Calculated properties

r2SCAN+rVV10 shifted to the HSE06 gap gives AuPdAg2Cl6 in P1 an α_direct at λ = 589 nm of 14 per μm. r2SCAN shifted to the HSE06 gap predicts that Re2CdBa3O9 in P-3m1 has an α_direct at λ = 589 nm of 39 per μm.